Ge1 Sc1 Zn2 [P4/mmm, No. 123]
functional: DFT-r2SCAN
N(E) within ~0.2 eV of EF: 0.263 states/eV per atom
avg. Fermi velocity vF: 9.093 10⁵ m/s
polarization-averaged intraband plasma energy: 6.047 eV
ab-plane unscreened plasma frequency: 6.276 eV
c-axis Drude plasma frequency: 5.561 eV
⟨ρλ⟩ (orientational average): 13.00 10⁻¹⁶ Ω m²